DFT results

Formula  Space group  Case  Method  Result
A15 Mo3Al  Pm-3n, No. 223  Pd dopant on an Al site (Pd_Al), 1 in 8  r²SCAN  electronic density of states near the Fermi level (within about 0.4 eV) 0.484 states/eV per atom
hexagonal Zr3C2S  P6_3/mmc, No. 194  -  r²SCAN  electronic density of states near the Fermi level (within about 0.4 eV) 0.207 states/eV per atom
cubic V2MoFe  Fm-3m, No. 225  Mn dopant on a Fe site (Mn_Fe), 1 in 8  vdW-DF2  electronic density of states near the Fermi level (within about 0.4 eV) 0.736 states/eV per atom
tetragonal MoSi7C8  I-4m2, No. 119  Ga dopant on a Si site (Ga_Si) (site 2 of 2), 1 in 14  r²SCAN  electronic density of states near the Fermi level (within about 0.4 eV) 0.086 states/eV per atom; degree of spin polarisation around EF 96.26 %; total spin magnetic moment of the cell 3 μB; largest local magnetic moment (spin contribution) 0.891 μB